Relaxed structures from a DFT study of Sc on Ga's site at the threading edge (a-type) dislocation in GaN (P63mc)

They can include metastable forms and reference structures, such as a clean host or a free molecule. Learned potentials proposed many of the starting structures, and made any amorphous part.

The defect in the dipole's cell (Ga339N340Sc), relaxed in r2SCAN:
680
Lattice="27.1075 0 -0.0001 1.6682 27.6389 -0.0003 0 0 10.3674" pbc="T T T"
Ga 19.506 0.193 0.002
Ga 16.147 0.257 0
Ga 22.885 0.27 0.002
Ga 26.277 0.413 0.001
Ga 12.744 0.455 0
Ga 2.57 0.576 0
Ga 5.965 0.7 0
Ga 9.337 0.654 0
Ga 24.16 14.043 -0.001
Ga 22.608 16.719 0.003
Ga 25.547 17.035 -0.001
Ga 1.443 17.244 0.001
Ga 4.502 17.381 -0.001
Ga 23.84 19.766 0.013
Ga 26.867 19.958 0.005
Ga 2.871 20.096 0.001
Ga 6.023 20.171 -0.001
Ga 17.53 22.514 0.004
Ga 24.838 22.579 0.006
Ga 28.159 22.744 0
Ga 19.472 25.095 0.011
Ga 22.933 25.18 0.009
Ga 16.037 25.313 0.003
Ga 26.337 25.325 0.004
Ga 2.612 25.482 0.001
Ga 12.642 25.514 -0.001
Ga 5.969 25.599 -0.001
Ga 9.299 25.615 -0.001
Ga 21.042 19.252 0.119
Ga 21.574 22.46 0.076
N 18.021 8.412 1.946
N 21.156 8.384 1.946
N 14.921 8.533 1.945
N 24.293 8.451 1.946
N 27.395 8.605 1.944
N 11.898 8.744 1.939
N 3.304 8.826 1.932
N 9.074 9.145 1.894
N 6.118 9.211 1.884
N 19.613 11.166 1.937
N 22.68 11.19 1.938
N 16.566 11.273 1.937
N 25.718 11.343 1.94
N 13.573 11.491 1.937
N 1.606 11.565 1.937
N 4.543 11.846 1.92
N 10.645 11.789 1.924
N 7.605 11.937 1.917
N 21.139 13.926 1.927
N 18.113 13.991 1.927
N 24.142 14.077 1.935
N 15.139 14.236 1.934
N 27.123 14.314 1.939
N 2.999 14.542 1.934
N 12.174 14.493 1.933
N 9.138 14.647 1.931
N 6.054 14.662 1.931
N 19.633 16.661 1.905
N 22.582 16.79 1.925
N 16.692 16.96 1.93
N 25.534 17.06 1.939
N 13.723 17.223 1.936
N 1.432 17.262 1.941
N 4.495 17.391 1.94
N 7.594 17.43 1.939
N 10.683 17.375 1.938
N 18.297 19.631 1.908
N 21 19.576 1.937
N 23.85 19.801 1.94
N 15.368 19.944 1.932
N 26.874 19.969 1.944
N 2.873 20.098 1.946
N 12.302 20.093 1.941
N 6.022 20.169 1.946
N 9.176 20.169 1.945
N 16.156 0.228 1.968
N 19.509 0.165 1.969
N 22.883 0.239 1.967
N 12.749 0.425 1.968
N 26.275 0.378 1.963
N 2.568 0.543 1.964
N 9.339 0.631 1.97
N 5.965 0.678 1.97
N 17.858 2.906 1.962
N 21.172 2.894 1.962
N 14.522 3.008 1.964
N 24.513 2.974 1.961
N 0.779 3.112 1.961
N 11.12 3.21 1.969
N 4.195 3.293 1.967
N 7.659 3.44 1.981
N 19.537 5.621 1.956
N 22.798 5.643 1.956
N 16.275 5.679 1.958
N 26.084 5.742 1.957
N 12.976 5.82 1.963
N 2.303 5.905 1.96
N 9.576 6.091 1.975
N 5.72 6.176 1.97
N 21.468 22.389 1.975
N 17.531 22.492 1.957
N 24.835 22.556 1.966
N 14.178 22.723 1.957
N 28.164 22.725 1.957
N 4.35 22.846 1.956
N 7.621 22.895 1.955
N 10.889 22.856 1.955
N 19.495 25.059 1.981
N 22.93 25.145 1.976
N 16.039 25.287 1.968
N 26.337 25.292 1.965
N 2.61 25.452 1.961
N 12.642 25.491 1.963
N 5.967 25.576 1.962
N 9.298 25.594 1.963
Sc 19.429 21.361 2.406
Ga 19.51 2.018 2.592
Ga 16.172 2.082 2.592
Ga 22.858 2.08 2.593
Ga 26.23 2.213 2.593
Ga 12.784 2.27 2.594
Ga 2.523 2.382 2.594
Ga 5.949 2.539 2.597
Ga 9.357 2.49 2.598
Ga 17.891 4.749 2.591
Ga 21.171 4.737 2.591
Ga 24.464 4.811 2.591
Ga 0.68 4.945 2.59
Ga 14.594 4.851 2.591
Ga 4.077 5.132 2.593
Ga 11.223 5.05 2.597
Ga 7.684 5.304 2.635
Ga 16.429 7.518 2.592
Ga 19.578 7.46 2.592
Ga 22.744 7.482 2.591
Ga 13.324 7.649 2.594
Ga 25.898 7.577 2.591
Ga 1.893 7.725 2.591
Ga 4.892 7.932 2.59
Ga 10.303 7.862 2.595
Ga 18.058 10.246 2.591
Ga 21.152 10.217 2.591
Ga 24.243 10.285 2.592
Ga 15.002 10.373 2.591
Ga 27.289 10.444 2.59
Ga 12.007 10.589 2.588
Ga 3.175 10.663 2.586
Ga 9.09 10.945 2.587
Ga 6.093 10.994 2.585
Ga 19.608 12.987 2.587
Ga 22.678 13.012 2.589
Ga 16.56 13.102 2.587
Ga 25.702 13.178 2.588
Ga 13.579 13.334 2.586
Ga 1.58 13.406 2.587
Ga 10.617 13.606 2.588
Ga 4.557 13.654 2.588
Ga 7.594 13.736 2.588
Ga 21.137 15.727 2.586
Ga 18.082 15.803 2.579
Ga 24.138 15.903 2.585
Ga 15.132 16.076 2.584
Ga 27.103 16.155 2.589
Ga 12.162 16.324 2.587
Ga 2.999 16.367 2.59
Ga 6.055 16.48 2.589
Ga 9.127 16.466 2.589
Ga 19.613 18.441 2.563
Ga 22.504 18.613 2.575
Ga 16.758 18.802 2.581
Ga 25.424 18.9 2.592
Ga 1.358 19.095 2.591
Ga 13.794 19.063 2.585
Ga 4.466 19.22 2.589
Ga 10.721 19.205 2.588
Ga 7.599 19.258 2.589
Ga 23.212 21.566 2.601
Ga 15.803 21.748 2.57
Ga 26.557 21.78 2.589
Ga 2.738 21.924 2.588
Ga 12.498 21.918 2.583
Ga 5.998 22 2.588
Ga 9.244 21.999 2.586
Ga 21.253 24.219 2.603
Ga 17.696 24.311 2.585
Ga 24.679 24.384 2.593
Ga 14.292 24.554 2.585
Ga 28.068 24.552 2.591
Ga 4.315 24.68 2.59
Ga 7.635 24.732 2.589
Ga 10.946 24.692 2.588
Ga 19.49 26.939 2.59
Ga 22.881 26.988 2.598
Ga 16.081 27.128 2.592
Ga 26.279 27.126 2.594
Ga 2.571 27.286 2.593
Ga 12.674 27.335 2.592
Ga 5.958 27.42 2.592
Ga 9.31 27.442 2.592
Ga 7.577 8.442 2.717
N 17.895 4.764 4.55
N 21.172 4.752 4.548
N 24.46 4.827 4.548
N 0.672 4.966 4.549
N 16.436 7.514 4.538
N 19.581 7.461 4.539
N 22.742 7.483 4.538
N 13.34 7.638 4.534
N 25.888 7.573 4.535
N 1.87 7.712 4.529
N 10.333 7.837 4.526
N 4.852 7.904 4.518
N 7.569 8.148 4.512
N 18.054 10.235 4.532
N 21.152 10.209 4.532
N 24.248 10.273 4.532
N 14.995 10.356 4.531
N 27.296 10.423 4.531
N 3.182 10.643 4.525
N 11.997 10.569 4.529
N 9.072 10.899 4.507
N 6.105 10.954 4.501
N 19.602 12.973 4.524
N 22.687 12.994 4.526
N 16.546 13.084 4.525
N 25.722 13.15 4.527
N 13.566 13.316 4.528
N 1.596 13.384 4.529
N 4.57 13.632 4.52
N 10.601 13.581 4.522
N 7.592 13.715 4.517
N 21.14 15.704 4.514
N 18.074 15.785 4.51
N 24.172 15.857 4.518
N 15.135 16.067 4.526
N 27.117 16.132 4.532
N 12.155 16.305 4.528
N 3.01 16.35 4.531
N 6.059 16.467 4.528
N 9.123 16.452 4.528
N 19.635 18.421 4.478
N 22.581 18.511 4.485
N 16.813 18.813 4.523
N 25.427 18.875 4.534
N 13.811 19.046 4.532
N 1.358 19.083 4.538
N 4.467 19.214 4.538
N 10.727 19.197 4.536
N 7.601 19.253 4.537
N 2.728 21.934 4.55
N 12.508 21.924 4.547
N 5.996 22.009 4.547
N 9.248 22.007 4.546
N 19.512 2.039 4.557
N 16.169 2.109 4.557
N 22.856 2.097 4.555
N 26.227 2.241 4.553
N 12.781 2.301 4.56
N 2.521 2.413 4.558
N 9.353 2.515 4.568
N 5.949 2.561 4.567
N 14.598 4.87 4.552
N 11.225 5.076 4.561
N 4.07 5.157 4.557
N 7.671 5.317 4.592
N 19.258 21.467 4.559
N 23.15 21.541 4.58
N 15.817 21.757 4.55
N 26.53 21.786 4.558
N 21.192 24.198 4.58
N 17.709 24.369 4.56
N 24.659 24.401 4.56
N 14.293 24.584 4.553
N 28.061 24.577 4.555
N 4.314 24.703 4.553
N 10.947 24.712 4.552
N 7.635 24.751 4.552
N 19.487 26.974 4.562
N 22.869 26.99 4.566
N 16.077 27.162 4.56
N 26.275 27.151 4.557
N 2.57 27.317 4.556
N 5.959 27.446 4.558
N 12.67 27.364 4.559
N 9.309 27.465 4.559
Ga 19.506 0.191 5.185
Ga 16.146 0.261 5.184
Ga 22.876 0.256 5.186
Ga 26.274 0.409 5.185
Ga 12.744 0.455 5.184
Ga 2.569 0.575 5.184
Ga 5.965 0.7 5.183
Ga 9.337 0.653 5.183
Ga 17.857 2.926 5.182
Ga 21.173 2.915 5.182
Ga 14.519 3.035 5.181
Ga 24.511 2.996 5.182
Ga 0.777 3.141 5.181
Ga 11.118 3.241 5.181
Ga 4.195 3.327 5.18
Ga 7.658 3.451 5.182
Ga 19.539 5.63 5.18
Ga 16.279 5.688 5.179
Ga 22.798 5.653 5.179
Ga 12.981 5.831 5.175
Ga 26.079 5.751 5.176
Ga 2.296 5.915 5.17
Ga 9.573 6.112 5.171
Ga 5.725 6.21 5.167
Ga 18.022 8.406 5.181
Ga 21.156 8.38 5.181
Ga 24.293 8.443 5.181
Ga 14.924 8.521 5.182
Ga 27.39 8.588 5.18
Ga 11.904 8.724 5.181
Ga 3.293 8.803 5.177
Ga 9.037 9.088 5.162
Ga 6.142 9.156 5.156
Ga 19.609 11.154 5.182
Ga 22.685 11.174 5.182
Ga 16.556 11.258 5.181
Ga 25.73 11.319 5.181
Ga 1.615 11.542 5.178
Ga 13.563 11.472 5.178
Ga 4.561 11.819 5.174
Ga 10.623 11.76 5.175
Ga 7.602 11.912 5.173
Ga 21.139 13.903 5.182
Ga 18.1 13.977 5.179
Ga 24.163 14.038 5.181
Ga 15.128 14.225 5.177
Ga 27.14 14.288 5.179
Ga 3.016 14.521 5.18
Ga 12.157 14.472 5.178
Ga 6.06 14.647 5.179
Ga 9.131 14.631 5.179
Ga 19.62 16.639 5.18
Ga 22.618 16.707 5.182
Ga 16.703 16.973 5.172
Ga 25.548 17.034 5.182
Ga 1.443 17.245 5.184
Ga 13.721 17.207 5.179
Ga 4.502 17.381 5.183
Ga 7.596 17.422 5.182
Ga 10.682 17.363 5.181
Ga 18.407 19.717 5.168
Ga 23.835 19.765 5.191
Ga 15.411 19.935 5.175
Ga 26.864 19.959 5.186
Ga 2.87 20.097 5.184
Ga 12.323 20.086 5.181
Ga 6.024 20.171 5.183
Ga 9.184 20.168 5.182
Ga 17.605 22.517 5.173
Ga 24.781 22.566 5.193
Ga 14.204 22.74 5.175
Ga 28.148 22.742 5.185
Ga 4.347 22.863 5.183
Ga 7.625 22.908 5.182
Ga 10.9 22.868 5.18
Ga 19.468 25.111 5.188
Ga 22.899 25.131 5.194
Ga 16.039 25.31 5.183
Ga 26.326 25.314 5.188
Ga 2.609 25.48 5.185
Ga 12.644 25.513 5.182
Ga 5.968 25.598 5.183
Ga 9.3 25.614 5.182
Ga 21.084 19.201 5.323
Ga 21.198 22.331 5.252
N 26.271 0.373 7.147
N 2.566 0.541 7.148
N 17.858 2.906 7.146
N 21.172 2.894 7.145
N 14.521 3.01 7.148
N 24.51 2.97 7.144
N 0.777 3.11 7.145
N 19.537 5.621 7.14
N 22.798 5.642 7.139
N 16.275 5.679 7.142
N 26.083 5.739 7.14
N 12.976 5.822 7.147
N 2.303 5.904 7.144
N 18.021 8.413 7.13
N 21.156 8.384 7.13
N 24.293 8.449 7.13
N 14.921 8.535 7.129
N 27.396 8.602 7.127
N 11.899 8.746 7.123
N 3.304 8.825 7.116
N 9.075 9.146 7.077
N 6.119 9.211 7.068
N 19.613 11.167 7.121
N 22.68 11.188 7.122
N 16.567 11.276 7.121
N 25.721 11.337 7.123
N 13.575 11.495 7.121
N 1.607 11.564 7.12
N 4.544 11.846 7.104
N 10.646 11.79 7.107
N 7.606 11.937 7.101
N 21.138 13.925 7.111
N 18.116 13.999 7.111
N 24.15 14.061 7.117
N 15.145 14.246 7.118
N 27.125 14.311 7.122
N 3.001 14.542 7.118
N 12.176 14.495 7.117
N 9.14 14.647 7.115
N 6.055 14.662 7.115
N 19.634 16.681 7.095
N 22.607 16.749 7.106
N 16.71 16.987 7.109
N 25.54 17.054 7.124
N 13.729 17.226 7.119
N 1.436 17.263 7.124
N 4.497 17.392 7.124
N 7.596 17.43 7.123
N 10.687 17.376 7.122
N 21.085 19.486 7.115
N 18.355 19.724 7.102
N 23.863 19.785 7.124
N 15.382 19.948 7.113
N 26.879 19.968 7.126
N 2.875 20.098 7.129
N 12.31 20.093 7.124
N 6.023 20.169 7.129
N 9.179 20.169 7.128
N 17.566 22.505 7.149
N 14.186 22.727 7.136
N 28.152 22.722 7.142
N 4.347 22.846 7.139
N 7.622 22.895 7.139
N 10.892 22.856 7.138
N 26.325 25.282 7.15
N 2.607 25.449 7.145
N 12.643 25.491 7.147
N 5.966 25.575 7.146
N 9.298 25.594 7.146
N 16.153 0.233 7.153
N 19.507 0.166 7.153
N 22.875 0.228 7.15
N 12.748 0.424 7.151
N 9.339 0.631 7.154
N 5.965 0.678 7.154
N 11.12 3.211 7.152
N 4.194 3.292 7.151
N 7.659 3.44 7.165
N 9.576 6.092 7.158
N 5.72 6.176 7.154
N 21.24 22.323 7.204
N 24.786 22.541 7.152
N 19.478 25.083 7.162
N 22.901 25.111 7.16
N 16.039 25.284 7.15
Ga 19.652 18.481 7.749
Ga 23.129 21.528 7.734
Ga 19.51 2.018 7.776
Ga 16.171 2.084 7.776
Ga 22.855 2.074 7.775
Ga 26.228 2.21 7.776
Ga 12.784 2.27 7.778
Ga 2.522 2.381 7.778
Ga 5.949 2.538 7.781
Ga 9.357 2.49 7.782
Ga 17.892 4.749 7.775
Ga 21.171 4.736 7.774
Ga 24.463 4.809 7.774
Ga 0.68 4.944 7.774
Ga 14.593 4.852 7.775
Ga 4.077 5.131 7.777
Ga 11.223 5.05 7.781
Ga 7.683 5.304 7.819
Ga 16.429 7.518 7.776
Ga 19.578 7.46 7.775
Ga 22.744 7.481 7.775
Ga 25.898 7.575 7.775
Ga 1.893 7.724 7.775
Ga 13.324 7.65 7.777
Ga 4.893 7.931 7.773
Ga 10.304 7.863 7.779
Ga 18.058 10.247 7.774
Ga 21.152 10.216 7.774
Ga 24.243 10.284 7.775
Ga 15.003 10.375 7.774
Ga 27.291 10.441 7.774
Ga 12.008 10.591 7.771
Ga 3.176 10.662 7.769
Ga 9.091 10.946 7.771
Ga 6.093 10.994 7.768
Ga 19.607 12.988 7.771
Ga 22.678 13.01 7.773
Ga 16.563 13.107 7.77
Ga 25.708 13.17 7.773
Ga 13.584 13.34 7.768
Ga 1.583 13.405 7.77
Ga 10.619 13.607 7.772
Ga 4.558 13.654 7.772
Ga 7.595 13.736 7.772
Ga 21.136 15.729 7.766
Ga 18.089 15.814 7.764
Ga 24.156 15.881 7.771
Ga 15.145 16.09 7.765
Ga 27.109 16.153 7.772
Ga 12.167 16.326 7.771
Ga 3.002 16.367 7.773
Ga 6.056 16.48 7.773
Ga 9.129 16.467 7.772
Ga 22.552 18.558 7.77
Ga 16.79 18.829 7.754
Ga 25.436 18.897 7.774
Ga 1.362 19.095 7.774
Ga 13.803 19.064 7.768
Ga 4.468 19.22 7.773
Ga 10.725 19.206 7.771
Ga 7.601 19.258 7.772
Ga 19.145 21.414 7.818
Ga 15.788 21.748 7.758
Ga 26.536 21.776 7.762
Ga 2.732 21.923 7.769
Ga 12.499 21.918 7.765
Ga 5.997 22 7.771
Ga 9.245 21.999 7.77
Ga 21.198 24.187 7.766
Ga 17.704 24.338 7.774
Ga 24.66 24.371 7.772
Ga 28.063 24.549 7.773
Ga 14.292 24.558 7.771
Ga 4.313 24.679 7.773
Ga 7.634 24.731 7.773
Ga 10.946 24.692 7.772
Ga 19.487 26.949 7.778
Ga 22.87 26.97 7.77
Ga 16.08 27.129 7.775
Ga 26.274 27.119 7.775
Ga 2.569 27.284 7.776
Ga 12.674 27.336 7.775
Ga 5.957 27.419 7.775
Ga 9.31 27.442 7.775
Ga 7.578 8.443 7.901
N 19.511 2.041 9.74
N 16.17 2.107 9.741
N 22.859 2.105 9.737
N 26.228 2.244 9.736
N 12.781 2.301 9.743
N 2.522 2.414 9.741
N 17.894 4.764 9.733
N 21.172 4.753 9.732
N 24.461 4.83 9.731
N 14.598 4.869 9.736
N 0.672 4.967 9.732
N 11.225 5.075 9.745
N 4.07 5.157 9.741
N 16.436 7.514 9.721
N 19.581 7.462 9.722
N 22.742 7.484 9.722
N 13.34 7.638 9.717
N 25.888 7.574 9.719
N 1.869 7.713 9.713
N 10.332 7.837 9.709
N 4.851 7.904 9.701
N 7.569 8.148 9.695
N 18.054 10.235 9.716
N 21.153 10.209 9.716
N 24.247 10.274 9.716
N 14.994 10.354 9.715
N 27.295 10.425 9.715
N 3.181 10.644 9.709
N 11.995 10.567 9.712
N 9.072 10.898 9.691
N 6.104 10.954 9.685
N 19.602 12.973 9.708
N 22.686 12.996 9.709
N 16.544 13.082 9.707
N 25.72 13.153 9.713
N 13.562 13.311 9.711
N 1.595 13.384 9.713
N 4.57 13.632 9.704
N 10.599 13.579 9.705
N 7.591 13.714 9.701
N 21.139 15.706 9.695
N 18.067 15.781 9.694
N 24.164 15.865 9.707
N 15.123 16.056 9.706
N 27.115 16.133 9.715
N 3.009 16.35 9.714
N 12.149 16.302 9.711
N 6.057 16.467 9.712
N 9.12 16.451 9.711
N 19.618 18.417 9.661
N 22.56 18.533 9.696
N 16.761 18.779 9.688
N 25.426 18.879 9.718
N 13.792 19.042 9.714
N 1.358 19.083 9.722
N 4.466 19.214 9.721
N 10.719 19.195 9.718
N 7.599 19.253 9.72
N 23.202 21.557 9.727
N 15.769 21.751 9.726
N 26.546 21.786 9.733
N 2.732 21.934 9.732
N 12.495 21.924 9.729
N 5.996 22.009 9.73
N 9.244 22.007 9.729
N 21.233 24.232 9.749
N 17.704 24.368 9.745
N 24.671 24.41 9.744
N 14.29 24.584 9.738
N 28.065 24.579 9.737
N 4.315 24.703 9.736
N 10.945 24.713 9.736
N 7.635 24.751 9.735
N 22.878 27.013 9.74
N 16.076 27.162 9.743
N 26.279 27.158 9.739
N 2.571 27.319 9.739
N 5.959 27.447 9.741
N 12.669 27.365 9.743
N 9.309 27.466 9.742
N 9.353 2.515 9.752
N 5.949 2.562 9.751
N 7.671 5.317 9.776
N 19.082 21.398 9.789
N 19.49 26.965 9.751
Ga 9.037 9.087 10.346
Ga 6.142 9.156 10.34
Ga 17.857 2.927 10.366
Ga 21.174 2.917 10.366
Ga 14.519 3.034 10.365
Ga 24.513 3 10.365
Ga 0.778 3.142 10.364
Ga 11.118 3.241 10.365
Ga 4.195 3.328 10.364
Ga 7.658 3.451 10.366
Ga 19.539 5.631 10.364
Ga 16.279 5.688 10.362
Ga 22.798 5.654 10.363
Ga 12.982 5.83 10.358
Ga 26.079 5.753 10.36
Ga 2.296 5.916 10.354
Ga 9.573 6.112 10.354
Ga 5.726 6.21 10.351
Ga 18.022 8.406 10.365
Ga 21.156 8.381 10.365
Ga 24.293 8.444 10.364
Ga 14.924 8.52 10.366
Ga 27.39 8.589 10.364
Ga 11.904 8.722 10.365
Ga 3.293 8.804 10.361
Ga 19.609 11.154 10.365
Ga 22.685 11.176 10.366
Ga 16.555 11.257 10.364
Ga 25.729 11.321 10.365
Ga 1.615 11.542 10.362
Ga 13.561 11.469 10.362
Ga 4.561 11.819 10.357
Ga 10.623 11.759 10.358
Ga 7.602 11.912 10.356
Ga 21.139 13.905 10.365
Ga 18.098 13.973 10.362
Ga 15.123 14.218 10.359
Ga 27.139 14.289 10.363
Ga 3.015 14.52 10.364
Ga 12.155 14.47 10.362
Ga 6.06 14.647 10.362
Ga 9.129 14.63 10.362
Ga 19.616 16.636 10.355
Ga 16.686 16.954 10.359
Ga 13.715 17.203 10.362
Ga 7.594 17.422 10.365
Ga 10.678 17.362 10.365
Ga 18.329 19.654 10.353
Ga 15.387 19.927 10.362
Ga 12.312 20.086 10.364
Ga 9.18 20.168 10.366
Ga 14.183 22.74 10.365
Ga 4.349 22.863 10.366
Ga 7.623 22.909 10.365
Ga 10.893 22.869 10.364
